NiTeO4 [Pnc2, No. 30] by r2SCAN+U => largest altermagnetic splitting between spin-up and spin-down bands 0.22 eV, mean altermagnetic band splitting 0.036 eV, energy gain of the most stable altermagnetic configuration over the lowest non-altermagnetic one 1.5 meV per magnetic atom
HgMnF4 [I41md] by r2SCAN+U => largest altermagnetic splitting between spin-up and spin-down bands 0.25 eV, mean altermagnetic band splitting 0.054 eV, energy gain of the most stable altermagnetic configuration over the lowest non-altermagnetic one 2.0 meV per magnetic atom
Fe2TiO5 [Cc, No. 9] by r2SCAN+U => largest altermagnetic splitting between spin-up and spin-down bands 0.20 eV, mean altermagnetic band splitting 0.053 eV, energy gain of the most stable altermagnetic configuration over the lowest non-altermagnetic one 32.0 meV per magnetic atom
V3O4 [C2/c] by r2SCAN+U => largest altermagnetic splitting between spin-up and spin-down bands 0.33 eV, mean altermagnetic band splitting 0.046 eV, energy gain of the most stable altermagnetic configuration over the lowest non-altermagnetic one 2.8 meV per magnetic atom
Mn2SiTeF6 [Fdd2] by r2SCAN+U => largest altermagnetic splitting between spin-up and spin-down bands 0.12 eV, mean altermagnetic band splitting 0.031 eV, energy gain of the most stable altermagnetic configuration over the lowest non-altermagnetic one 0.7 meV per magnetic atom
CoFe3V2O10 [C2] by r2SCAN+U => largest altermagnetic splitting between spin-up and spin-down bands 0.43 eV, mean altermagnetic band splitting 0.158 eV, energy gain of the most stable altermagnetic configuration over the lowest non-altermagnetic one 11.0 meV per magnetic atom
CuO [Pbam, No. 55] by r2SCAN+U => largest altermagnetic splitting between spin-up and spin-down bands 0.15 eV, mean altermagnetic band splitting 0.025 eV, energy gain of the most stable altermagnetic configuration over the lowest non-altermagnetic one 6.7 meV per magnetic atom
Mn2HfSe4 [Cmmm] by r²SCAN => largest altermagnetic splitting between spin-up and spin-down bands 0.69 eV, mean altermagnetic band splitting 0.087 eV, energy gain of the most stable altermagnetic configuration over the lowest non-altermagnetic one 1.5 meV per magnetic atom
Mn2VO5 [C2/c, No. 15] by r2SCAN+U => largest altermagnetic splitting between spin-up and spin-down bands 0.27 eV, mean altermagnetic band splitting 0.081 eV, energy gain of the most stable altermagnetic configuration over the lowest non-altermagnetic one 3.4 meV per magnetic atom
LiNiO2 [I41/a] by r2SCAN+U => largest altermagnetic splitting between spin-up and spin-down bands 0.28 eV, mean altermagnetic band splitting 0.082 eV, energy gain of the most stable altermagnetic configuration over the lowest non-altermagnetic one 1.5 meV per magnetic atom
Ba2Sr2Mn2TaSbO11F [I41] by r²SCAN => largest altermagnetic splitting between spin-up and spin-down bands 0.58 eV, mean altermagnetic band splitting 0.114 eV, energy gain of the most stable altermagnetic configuration over the lowest non-altermagnetic one 3.9 meV per magnetic atom
Ni2TiO4 [Cmmm] by r2SCAN+U => largest altermagnetic splitting between spin-up and spin-down bands 0.40 eV, mean altermagnetic band splitting 0.076 eV, energy gain of the most stable altermagnetic configuration over the lowest non-altermagnetic one 0.0 meV per magnetic atom
Cu3Be2O5 [P-4m2, No. 115] by r2SCAN+U => largest altermagnetic splitting between spin-up and spin-down bands 0.89 eV, mean altermagnetic band splitting 0.140 eV, energy gain of the most stable altermagnetic configuration over the lowest non-altermagnetic one 0.0 meV per magnetic atom
orthorhombic AgF2 by r²SCAN => largest altermagnetic splitting between spin-up and spin-down bands 0.17 eV, mean altermagnetic band splitting 0.032 eV, energy gain of the most stable altermagnetic configuration over the lowest non-altermagnetic one 0.9 meV per magnetic atom
MnFeF6 [C2/c, No. 15] by r2SCAN+U => largest altermagnetic splitting between spin-up and spin-down bands 0.21 eV, mean altermagnetic band splitting 0.065 eV, energy gain of the most stable altermagnetic configuration over the lowest non-altermagnetic one 1.7 meV per magnetic atom
langbeinite-type Cs2Ni2Mo3O12 by r2SCAN+U => largest altermagnetic splitting between spin-up and spin-down bands 0.03 eV, mean altermagnetic band splitting 0.005 eV, energy gain of the most stable altermagnetic configuration over the lowest non-altermagnetic one 0.0 meV per magnetic atom
Fe2O(PO4) [Pnma, No. 62] by r2SCAN+U => largest altermagnetic splitting between spin-up and spin-down bands 0.05 eV, mean altermagnetic band splitting 0.005 eV, energy gain of the most stable altermagnetic configuration over the lowest non-altermagnetic one 14.1 meV per magnetic atom
ramsdellite MnO2 by r2SCAN+U => largest altermagnetic splitting between spin-up and spin-down bands 0.24 eV, mean altermagnetic band splitting 0.028 eV, energy gain of the most stable altermagnetic configuration over the lowest non-altermagnetic one 7.1 meV per magnetic atom
SrFe2O4 [P2_1, No. 4] by r2SCAN+U => largest altermagnetic splitting between spin-up and spin-down bands 0.11 eV, mean altermagnetic band splitting 0.015 eV, energy gain of the most stable altermagnetic configuration over the lowest non-altermagnetic one 33.1 meV per magnetic atom
Ni2MnF6 [P4_2/mnm, No. 136] by r2SCAN+U => largest altermagnetic splitting between spin-up and spin-down bands 0.15 eV, mean altermagnetic band splitting 0.056 eV, energy gain of the most stable altermagnetic configuration over the lowest non-altermagnetic one 4.8 meV per magnetic atom
BaMnO3 [P-6m2] by r²SCAN => largest altermagnetic splitting between spin-up and spin-down bands 0.05 eV, energy gain of the most stable altermagnetic configuration over the lowest non-altermagnetic one 5.1 meV per magnetic atom
La2NiO4 [Cmce, No. 64] by r2SCAN+U => largest altermagnetic splitting between spin-up and spin-down bands 0.15 eV, mean altermagnetic band splitting 0.015 eV, energy gain of the most stable altermagnetic configuration over the lowest non-altermagnetic one -0.2 meV per magnetic atom
Mn2VI6 [Pnnm, No. 58] by r2SCAN+U+rVV10 => largest altermagnetic splitting between spin-up and spin-down bands 0.09 eV, mean altermagnetic band splitting 0.006 eV, energy gain of the most stable altermagnetic configuration over the lowest non-altermagnetic one 0.3 meV per magnetic atom
Y2Ni2Te3O12 [C2/m, No. 12] by r2SCAN+U => largest altermagnetic splitting between spin-up and spin-down bands 0.08 eV, mean altermagnetic band splitting 0.012 eV, energy gain of the most stable altermagnetic configuration over the lowest non-altermagnetic one 0.9 meV per magnetic atom